- lone Hf adatom on stepped Pd(111) at the B step (triangular microfacet): RPBE (remark: the same calculation in r2SCAN+rVV10 missed its lab check on metal adatoms; the adatom is metastable, as it's lower once it enters or rearranges the surface; the slab's magnetism may be an artefact) E_ads at the step foot (vs. free atom, negative = bound) -7.935 eV
- single Ru adatom at an A step (with a square microfacet), with Ni in every third site of its edge, of Ru(0001): RPBE (remark: the same calculation in r2SCAN+rVV10 missed its lab check on metal adatoms; functionals disagree on its spin; the added element's arrangement is assumed) E_ads at the step foot (vs. free atom, negative = bound) -5.675 eV
- Sb monomer at an A step (square microfacet) on Pt(111): GGA-PBEsol (remark: not checked against measurements) E_ads at the step foot (vs. free atom, negative = bound) -5.853 eV
- Co monomer at an A step (square microfacet) on Os(0001): RPBE (remark: the same calculation in r2SCAN+rVV10 missed its lab check on metal adatoms) E_ads at the step foot (vs. free atom, negative = bound) -4.707 eV
- a single Ti adatom at a close-packed step of Ni(100): r2SCAN+rVV10 (remark: this method missed its lab check on metal adatoms) E_ads at the step foot (vs. free atom, negative = bound) -5.764 eV